An added Ga atom in NbB2 (space group P6/mmm) (having taken the site of one B, which it pushed off) was studied in DFT-r2SCAN, where its Ga magnetic moment equals 0 μB, its defect relaxation volume equals 21.3 Å3 and its d_min(Ga-B) equals 1.99 angstrom.